DFT results

At the PBEsol level, perovskite (CaTiO<sub>3</sub>)_8 containing 1 Ca-site La and 1 Ti-site Ga (one SQS realization, zero-stress geometry, s.g. P1, a ≤ b ≤ c in pseudocubic notation) (remark: not checked against measurements; the cell is polar, so this may be a frozen ferroelectric's response; includes local shifts around the defects) shows a P<sub>ion</sub> (formal charges) of 4.7 μC/cm2.
According to transition-state theory on HSE06-D3(BJ)//r2SCAN+rVV10, the reaction O-H* + BuCCH → O-(BuCCH·H)* (BuCCH = 1-hexyne) on amorphous SiO<sub>2</sub> with 4.1 OH per 100 Å² of surface (cell footprint 1.45 nm², gas pressure set to 10 Pa) (remark: r2SCAN+rVV10 missed its lab check on sticking probabilities; one patch of a glass that a learned potential made; the slab has a lower form) has a log10 of the net turnover frequency in s⁻¹ at 150 °C, neglecting competing reactions of -9.3, a log10 of the net turnover frequency in s⁻¹ at 250 °C, neglecting competing reactions of -7.8, a log10 of the net turnover frequency in s⁻¹ at 350 °C, neglecting competing reactions of -6.8 and a log10 of the net turnover frequency in s⁻¹ at 450 °C, neglecting competing reactions of -6.1.
According to HSE06 on r2SCAN+rVV10 geometries, Ni:ZrO<sub>2</sub> in the antipolar Pbca phase, 9.38 cation% Ni, with compensating V_O on 4.69% of O sites (σ = 0, single SQS configuration, Zr<sub>29</sub>Ni<sub>3</sub>O<sub>61</sub>) (remark: not checked against measurements) has a top of the occupied states relative to that of the polar Pca2_1 phase, anion-aligned of 0.17 eV and a conduction-band-minimum shift from the polar Pca21 phase's value, anion-aligned of -0.20 eV.
According to scalar-relativistic r2SCAN, an isolated B⁰–N⁰ atom pair (different orbitals for different spins, lowest state found) (remark: spin-contaminated, so the true ground state's may differ) has a net number of unpaired electrons at 0.07 Å of 0.00, a net number of unpaired electrons at 0.1 Å of 0.00, a net number of unpaired electrons at 0.15 Å of 0.00, a net number of unpaired electrons at 0.9 Å of 0.00, a net number of unpaired electrons at 1 Å of 0.00 and a net number of unpaired electrons at 1.1 Å of 0.00.
At the r2SCAN ΔSCF on HSE06 geometries level, a Si atom (bonded to 4 C at 1.83 to 1.88 Å; 2.6 Å from the defect's centre; 5.1 Å into the 4H-SiC from the interface) at interstitial C (charge +1; spin moment 1 μB; 7.3 Å into the 4H-SiC from the interface) in a stack of SiO2 on 4H-SiC(11-20) (remark: atoms' shifts narrowly missed their lab check; one small model of the interface; the mean of any spin-split line; the frozen core made Si's shifts 12% too large in test molecules) shows a Si 2p XPS chemical shift from the mean binding energy in the defect-free 4H-SiC interior of 0.42 eV.
At the r2SCAN level, a freestanding 0.51 nm thick membrane with (110) surface orientation, made of copper [Fm-3m, cubic] (4 atomic layers thick, [001] transport direction, T = 300 K) (remark: not checked against measurements) shows a Sharvin conductance per unit width with E<sub>F</sub> shifted by -0.2 eV of 7.04 G₀/nm, a Sharvin conductance per unit width with E<sub>F</sub> shifted by -0.1 eV of 7.30 G₀/nm, a Sharvin conductance per unit width with E<sub>F</sub> shifted by +0.1 eV of 7.72 G₀/nm and a Sharvin conductance per unit width with E<sub>F</sub> shifted by +0.2 eV of 7.88 G₀/nm.
According to PBEsol on HSE06 geometries, an oxygen divacancy in cubic yttrium sesquioxide (charge -1, spin 1/2, about C2 symmetry, nucleus: Y with 6 O at 2.24 to 2.38 Å, 3.95 Å from the atom with the most spin, mean of 2 alike) (remark: hardly checked against measurements for such a metal; the orbital term is left out, and may be large; the isotropic part lacks core polarization) has a ⁸⁹Y Fermi contact coupling a<sub>iso</sub> of -3.16 MHz and an axial component b of the ⁸⁹Y hyperfine tensor (where A∥ = a + 2b) of -1.10 MHz.
At the ωB97X-D3(BJ) level, the saddle point for HfI<sub>4</sub> + Si(OH)<sub>2</sub>(OSiH<sub>3</sub>)<sub>2</sub> → Hf(OSi(OH)(OSiH<sub>3</sub>)<sub>2</sub>)I3 + HI on the gas-phase potential energy surface (singlet path; second reactant: a molecular model of a geminal silanol; surface modeled: silica) (remark: another of the model's groups binds in the highest saddle, which may lie too low) shows a forming H–I bond length of 1.72 angstrom and a H–I Mayer bond order (forming bond) of 0.72.
At the transition-state theory on HSE06-D3(BJ)//r2SCAN+rVV10 level, the reaction O-H* + Ru(EtCp)2 → O-Ru(EtCp)* + EtCpH (Ru(EtCp)2 = bis(ethylcyclopentadienyl)ruthenium) at a full inhibitor layer of aniline (bound by aniline + OH* → C6H6N* + H2O; 3.6 per nm²), less one molecule per cell, on (0001) surface of wurtzite CoO bearing 5.7 bridging OH groups per square nanometre, representing cobalt native oxide (cell footprint 1.40 nm², gas pressure set to 10 Pa) (remark: not checked against measurements; the reference layer relaxed to a lower form; with estimated vibrations) shows a decadic logarithm of the rate coefficient in s⁻¹ for reaction out of the adsorbed state at 250 °C of -20.9.
At the transition-state theory on rev-vdW-DF2//r2SCAN+rVV10 level, the reaction OH* + HCOOH → O2CH* + H2O on amorphous Al<sub>2</sub>O<sub>3</sub> with 7.2 OH per 100 Å² of surface (cell footprint 1.11 nm², gas pressure set to 10 Pa) (remark: this method missed its lab check on sticking probabilities; includes a surface proton's move; one patch of a glass that a learned potential made; other bonds change too; the slab has a lower form; with estimated vibrations) shows a log10 of the net turnover frequency in s⁻¹ at 150 °C, neglecting competing reactions of 3.4, a log10 of the net turnover frequency in s⁻¹ at 250 °C, neglecting competing reactions of 3.5, a log10 of the net turnover frequency in s⁻¹ at 350 °C, neglecting competing reactions of 3.4 and a log10 of the net turnover frequency in s⁻¹ at 450 °C, neglecting competing reactions of 3.4.
According to HSE06, a Mo-for-Si substitution in 4H-carborundum (quasi-cubic Si site, spin moment 1 μB in charge state +1 and 2 μB in charge state 0) (remark: from an extrapolated curve; such barriers missed their lab check, and real ones can be far lower) has a classical thermal barrier for hole capture from the 1D configuration-coordinate model, starting charge state 0 of 0.55 eV.
At the r2SCAN on r2SCAN+rVV10 geometries level, one He atom in Si<sub>36</sub>F<sub>8</sub>O<sub>68</sub> model of FSG (SiOF) containing 7 atom % F (closest guest–host pair He···O at 2.60 Å, in one cell's bottleneck, bounded by a ring of 12 Si plus 12 O and centred 2.53 Å from the nearest atom of the glass without the guest) (remark: not checked against measurements; the glass is a bond-switching model) shows a permeation barrier (highest point on the lowest-barrier path through the glass, relative to the free gas) of 0.07 eV and a diffusion barrier (highest point on the lowest-barrier path through the glass, relative to the lowest-energy site) of 0.07 eV.
According to RPBE on r2SCAN geometries, lithium impurity atoms dissolved in moly disilicide [I4/mmm, tetragonal] (element-rich limits at μ<sub>i</sub> = μ<sub>i</sub>(pure element) or where a vacancy formation energy reaches zero, other compounds neglected) (remark: the same calculation in r2SCAN missed its lab check; may not be converged with the cell's size; this route is in doubt) has a Mo-rich equilibrium activation enthalpy of diffusion via V_Si, with its most stable site as the zero of energy of 2.41 eV and an equilibrium E<sub>a</sub> for Si-vacancy-assisted diffusion from the ground-state site, Si-rich of 3.10 eV.
According to r2SCAN+rVV10, the reaction B-N + H2 → B-H + H-N of one molecule with one B-N bond in a-BN (sp²) (for cleavage of one 1.51 Å bond chosen for its low transition- and final-state energies, with attack on B bound to 3 N and the leaving N bridging 3 B at 105° and 135° to the cleaved bond) (remark: the glass is a bond-switching model; the highest of 3 saddles) has a change in zero-point energy from the isolated gas molecule and empty glass to the transition state of 0.12 eV.
At the r2SCAN+rVV10 level, Dy-substituted wurtzite AlN (33.3% cation-site substitution) (σ = 0, single SQS configuration, Al<sub>32</sub>Dy<sub>16</sub>N<sub>48</sub>) shows a κ<sub>⊥</sub> (static, perpendicular to c, fixed strain) of 10.27 and a static dielectric constant along c at fixed strain of 13.25.
According to LAK on r2SCAN geometries, interstitial H (charge 0; as a hydroxyl; nearest metals Ga at 2.2 Å, Ga at 2.6 Å, Ga at 2.7 Å, Ga at 2.7 Å and Ga at 2.7 Å) in am-Ga<sub>2</sub>O<sub>3</sub> (remark: not checked against measurements; a learned potential made the glass; this form is never the stable one in HSE06) has an In, Ga and H hyperfine-induced ESR width (SD of the full spectrum about its centre) of 134.7 mT, an rms width of the whole ESR spectrum from In, Ga and H hyperfine coupling with the dominant nucleus omitted of 4.1 mT and a participation ratio (PR) of the spin density as a fraction of a roughly 180-atom cell of 0.021.
At the PBEsol level, H on O's site in a stack of monoclinic HfO2(010) between Mo(110) electrodes (1.8 Å from the electrode's outer plane at interface 1, at a site bonded to 2 Hf + 2 Mo, 9.4×10¹³ per cm²) (remark: one site in one model; the defect moves or rebonds away from this site) shows a Bader charge transfer from defect to electrode, in electrons gained by the electrode of 0.47 and a net atomic charge of H from Bader analysis of -0.57 e.
According to PBEsol on r2SCAN+rVV10 geometries, a freestanding (110)-oriented monoclinic HfO<sub>2</sub> (P21/c) thin film with a thickness of 8 cation layers (3 HCl adsorbed on each surface per 38 Å² cell) (remark: not checked against measurements) has a surface energy σ (mean of both faces, relative to the crystal and free HCl at 0 K) of -0.24 J/m2, a total energy referenced to the bulk monoclinic (P21/c) crystal and isolated HCl molecules at T = 0 K of -70.1 meV per cation and an integral adsorption energy per HCl, starting from the uncovered film (negative for exothermic uptake) of -1.392 eV.
According to r2SCAN, polar orthorhombic (Pca21) Hf0.5Zr0.5O2 with Ti on 6.25% of the cation sites ((111) film at +2% biaxial strain, one quasi-random Hf15Zr15Ti2O64 cell) (remark: not checked against measurements) has a lattice constant a of 5.331 angstrom, a cell length b of 5.067 angstrom and a lattice constant c of 5.093 angstrom.
According to rev-vdW-DF2, the reaction Cu(Cp)* → Cu* + (Cp)* on Al-terminated θ-CuAl2(001) (remark: this method missed its lab check; the saddle has no imaginary mode on a rigid slab; the surface itself rearranges) has a forward barrier E<sub>a</sub>,fwd, referenced to the adsorbed reactant of 0.39 eV.
At the DLPNO-CCSD(T)/CBS//B3LYP-D4 plus ωB97M-V/SMD solvation level, the aqueous cleavage of the Si-Si bond of Si(SiH3)(CH3)(OH)-SiH3 (a cluster model of silicon with carbon) by HF (3 additional explicit water molecules, 1 M etchant, associative mechanism) (remark: this method missed its lab check) shows a Gibbs free energy of association of the separated reactants into the reactant complex at 25 °C of 22.6 kJ mol⁻¹, a free energy of TS1 with respect to the isolated reactants at 25 °C (Si–F formation with 2 H transfers) of 91.3 kJ mol⁻¹, a Gibbs free energy of the intermediate (adduct) relative to the separated reactants at 25 °C of 79.1 kJ mol⁻¹, a second transition-state free energy at 25 °C for silicon–silicon bond cleavage with 2 hydrogen transfers, referenced to infinitely separated reactants of 96.2 kJ mol⁻¹ and a Gibbs free energy of the product complex relative to the separated reactants at 25 °C of -99.1 kJ mol⁻¹.
At the r2SCAN+rVV10 level, the ligand transfer F* + BCl3 → Cl* + BFCl2, which hands Cl to a top Hf atom (originally bonded to 6 F) on amorphous HfF4 (1.39 nm² cell) (remark: one site of one small amorphous model) shows a bond distance of the new Cl–Hf bond in the final state of 2.31 angstrom.
According to PBE0-D3(BJ), the gas-phase reaction As(NHtBu)3 → As(NH2)(NHtBu)2 + Me2C=CH2 (remark: not checked against measurements) has an enthalpy of reaction at 298 K of 74.2 kJ mol⁻¹ and a molar reaction entropy Δ_rS_m at 298 K and 1 bar of 207 J/(mol K).
According to scalar-relativistic PBE0, an isolated Ti⁰–Fe⁰ atom pair (lowest-lying state found, measured from the free-atom dissociation limit) (remark: not checked against measurements) has an interaction energy at a separation of 0.5 Å of 1045.2 eV, an interaction energy at a separation of 0.6 Å of 528.5 eV, an interaction energy at a separation of 0.7 Å of 276.8 eV, an interaction energy at a separation of 0.8 Å of 151.8 eV, an interaction energy at a separation of 0.9 Å of 85.79 eV and an interaction energy at a separation of 1 Å of 48.24 eV.